DFT results

Pb$_{7}$S$_{3}$Se$_{3}$Te [R3m], +1% equibiaxial strain in (0001) | r²SCAN | strain energy: 1.292 meV atom⁻¹ | ⟨σ$_{∥}$⟩ (tension positive): 0.739 GPa
GeO$_{5}$Sr$_{3}$ [P$\bar{4}$3m] | AM05 | electron band mass: 0.40 mₑ
Pb$_{2}$Se$_{3}$ [R$\bar{3}$c], -1% equibiaxial strain in (0001) | rev-vdW-DF2 | volume per atom: 31.0 Å³ per atom
Ca$_{2}$Sb$_{2}$SeSr$_{2}$ [I4/mmm] | WC (remark: doubtful) | electron band mass: 0.25 mₑ
ZnTa2O6 [P42/mnm] | B3PW91 | computed minimum direct band gap: 4.719 eV | optical transition energy (median): 9.056 eV [experiment: ZnTa2O6 (Pbcn): band gap = 4.36 eV]
AsB$_{4}$BiSb$_{2}$ [Amm2], -1.6% equibiaxial strain in (001) | r²SCAN | volume per atom: 17.2 Å³ per atom
GeZr$_{5}$ [P$\bar{6}$2m] | r²SCAN | volumetric mass density: 6.742 g/cm3 | average nearest-neighbour interatomic distance: 3.024 angstrom | a-axis length: 5.502 angstrom | cell length c: 4.968 angstrom | average nearest-neighbor distance at the 12-coordinate Zr site: 3.142 angstrom
Y2Ni3TlGe4 [P-4m2] | r²SCAN | volume per atom: 17.4 Å³ per atom
CoMgNi$_{3}$O$_{8}$ [R$\bar{3}$m], +3% (11$\bar{2}$0) biaxial strain, out-of-plane dimension fixed | r²SCAN | average nearest-neighbour interatomic distance: 1.907 angstrom | minimum first-shell distance around Mg: 2.180 angstrom | largest Mg–ligand distance in the first coordination shell: 2.211 angstrom
Fe$_{3}$Pt [Pm$\bar{3}$n], 120° spin structure | GGA-PBEsol | density of states within about 0.2 eV of the Fermi energy: 1.230 states/eV per atom | maximum site-projected spin moment: 2.440 Bohr magnetons | relative energy ΔE (FM start = 0): 164.4 meV per Fe atom [experiment: Fe3Pt (Cu3Au type, Pm-3m): ordered moment = 2.7 μB (for Fe, 4.2 K, atomically ordered)]
C$_{2}$SiSn [Pmm2] | LDA | density of states within about 0.2 eV of the Fermi energy: 0.327 states/eV per atom
AlPbTe$_{3}$ [P$\bar{3}$1m] | HSE06+D3(BJ) | computed energy gap: 0.00 eV
CoPd$_{5}$ [P$\bar{6}$2m], ↑↑↓ spin order | GGA-PBEsol | total magnetic moment per atom: 0.23 Bohr magnetons per atom
BaO$_{6}$SrTiV [F$\bar{4}$3m], constrained to the SrBaZrVO$_{6}$ lattice | TPSS | density of states within about 0.2 eV of the Fermi energy: 0.311 states/eV per atom | spin polarization near E$_{F}$: 96.88 % | maximum site-projected spin moment: 0.893 Bohr magnetons
Cu$_{2}$O$_{2}$Pb$_{2}$S$_{2}$Zn [I4/mmm] | GGA-PBEsol | Debye temperature (elastic): 278.9 K
Fe$_{3}$Pd$_{3}$Pt$_{2}$ [P$\bar{4}$m2] | MACE-MPA-0 (machine-learned potential) | volume per atom: 14.4 Å³ per atom